Simulation summary

compound	symmetry	functional	interband ε2 (3 eV)	interband ε2 (5 eV)
orthorhombic Sc₅Ir₆Zn	Immm	r2SCAN meta-GGA	8.4	18